Calculated properties

[GFN1-xTB (tight binding)] In2PAs (P-4m2), pressurized to 2 GPa: cell volume per atom = 26.4 Å³ per atom
[MACE-MPA-0 (machine-learned potential)] Pb2MgMoO6 (C2/m): cell volume per atom = 13.1 Å³ per atom